Compound	Case	Theory	Remark	Result
amorphous SiO2 surface at a coverage of 4.1 Si-CH3 groups per nm²	C atom (in a molecule with no bond to the surface; bonded to 3 H and N; one of 6 alike) of intact adsorbed ZrCp(NMe2)3, at a coverage of 0.69/nm²	PBEsol ΔSCF on r²SCAN+rVV10 geometries	not checked against measurements; one small patch, and a learned potential made the glass	C 1s binding energy shift with respect to C bound to 3 H and one N in gas-phase CpZr(NMe2)3 -0.90 eV
bare Ru(0001)	C atom (in C9H10O3Ru; bonded to 2 H and C, and to 3 Ru of the surface) of reacted tricarbonyl(2,3-dimethylbutadiene)ruthenium (split into C8H10O2Ru (on Ru) and CO (on Ru)), coverage 0.99 per nm²	PBEsol ΔSCF on r²SCAN+rVV10 geometries	not checked against measurements; other products may be lower	core-level C 1s binding-energy shift (relative to C bonded to 2 H, C and Ru in gaseous Ru(dmbd)(CO)3, after adding the adsorbate-free surface's work function) -0.01 eV